Simulation summary

formula, case, method, remark, Ti 2p3/2 XPS peak position on a Fermi-referenced binding-energy scale calibrated with one measured line [eV]
"TiN(111), with a full layer of O in the places of the next N", surface Ti atom (bonded to 3 O and 3 N; 0.9 Å below the surface's top heavy atom; one of 12 alike), r2SCAN ΔSCF on r2SCAN+rVV10 geometries, "its lab check passed, but had no case like this; an idealized termination; its calibration, in a metal, may not carry over", 455.39